DFT results

Ba1 Co2 Ge1 (space group No. 194) (at a pressure of 6 GPa) was studied in hybrid DFT (HSE06), where its electronic density of states near the Fermi level (within about 0.2 eV) equals 0.253 states/eV per atom, its spin polarization ratio near the Fermi energy equals -27.66 % and its largest single-site spin moment (m_max) equals 1.889 Bohr magnetons. Within PET-OMat-S (machine-learned potential), Ni6 Si1 Ta1 (space group No. 123) is found to have a softest optical mode frequency at q = 0 (negative if unstable) of 130.4 1/cm. Al5 Co2 Ir2 Pt1 (space group No. 12) was studied in DFT (PBEsol), where its computed band gap Eg equals 0.00 eV. Within hybrid DFT (HSE06), Ba2 Bi1 O9 Sc1 Zr2 (space group No. 65) is found to have a strong optical absorption onset E_onset at 10 μm⁻¹ of 3.775 eV, an optical reflectivity at a wavelength of 589 nm of 16.06 %, a 589 nm refractive index of 2.338, an optical extinction coefficient at a wavelength of 589 nm of 0.000, a 193 nm refractive index of 2.299 and an optical extinction coefficient at a wavelength of 193 nm of 0.983. Within PET-OMAD-S (machine-learned potential), Cu3 Na2 P2 Rb1 (space group No. 166) is found to have a ΔEf of -0.32 eV atom⁻¹. Fe5 Mn2 Pt1 (space group No. 44) was studied in DFT (PBEsol) (remark: not the ground state), where its crystal density equals 11.29 g/cm^3, its mean nearest-neighbour distance equals 2.386 Å, its a equals 2.511 Å, its b lattice parameter equals 15.85 Å, its unit-cell edge length c equals 4.317 Å and its average Pt-site bond length (12 nearest neighbors) equals 2.525 Å. Within MS-PBEl, Fe2 Mn1 Pt1 (space group No. 225) is found to have a mean atomic volume of 13.1 Å³/atom. Within PET-OMat-S (machine-learned potential), Ge1 La1 Ni1 (space group No. 194) is found to have a ΔEf of -0.72 eV atom⁻¹.